Calculated properties

[PET-OMat-S (machine-learned potential)] Co2FeAl in Fm-3m, neutral Fe-on-Al antisite, 32-atom cell, from the pure elements: E_f = 1.3 eV
[GGA-PBEsol] NaO₃I in P2₁3, no. 198 (remark: doubtful): me* = 1.84 m_0
[MACE-MPA-0 (machine-learned potential)] CrTiN₂ in P4/mmm, no. 123: single-crystal elastic constant C44 = 67.49 GPa
[GGA-PBE] KO₃Br(112̄0) surface in R3m, no. 160, t_film = 18.1 Å: E_vac − E_CBM = 2.3 eV
[GGA-PBEsol] LiCuAl10O16 in P2/m, Zn substituting for Al (site 4 of 5), 1 in 10: substitution energy = 3.1 eV
[r²SCAN] Al₆Pt₂NiRu₃ in Cmmm, no. 65: length of lattice vector a = 4.270 Å, cell parameter along the b axis = 12.83 Å, c = 5.847 Å, volumetric mass density = 9.477 g/cc, average nearest-neighbor distance = 2.553 Å, separation of the closest pair of atoms = 2.529 Å
[GGA-PBEsol] tantalum(V) oxide in Cmmm, no. 65, substitutional Mo impurity at the Ta site (Mo_Ta), 1 of 8 replaced: length of lattice vector a = 3.850 Å, cell parameter along the b axis = 12.89 Å, c = 3.878 Å, mean distance between the dopant and its 6 nearest neighbours = 1.963 Å, change in average atomic volume = -0.173 %
[GGA-PBE] CoSr₂LiN₂ in P4₂/mnm, no. 136, substitutional Ca impurity at the Li site (Ca_Li), 1 of 4 replaced: length of lattice vector a = 5.503 Å, c = 7.320 Å, mean distance between the dopant and its 2 nearest neighbours = 2.239 Å, change in average atomic volume = 3.543 %
[GGA-PBE] MgCd₆SeTe₆ in Cm, no. 8, substitutional In impurity at the Cd site (In_Cd) (site 4 of 6), In doping level: 8.33%: length of lattice vector a = 20.19 Å, cell parameter along the b axis = 4.672 Å, c = 11.35 Å, mean distance between the dopant and its 4 nearest neighbours = 2.882 Å, change in average atomic volume = 1.305 %
[PBE+D3(BJ)] ordered NiS₀.₅Te₀.₅ in R3m, no. 160: computed band gap Eg = 0.0 eV
[GGA-PBE] ordered Cd₀.₇₅Zn₀.₂₅S in P3m1, no. 156, neutral antisite Cd on the Zn sublattice (Cd_Zn), 32-atom cell, chemical potentials of the pure elements: E_f = 0.2 eV
[LDA] hexagonal NiMnGe(112̄0) surface, t_film = 6.1 Å: electron work function = 4.6 eV